DFT results

Crystal & Symmetry & Method & Result \\
\hline
Sc₁₆SeS & P-62m & r2SCAN & density of states within about 0.4 eV of the Fermi level 1.045 states/eV per atom; energy of mixing from Sc8Se and Sc8S in the P-62m structure 1.831 meV/atom \\
MoTa₃AsP₃ & Amm2 & HSE06 & density of states within about 0.4 eV of the Fermi level 0.274 states/eV per atom \\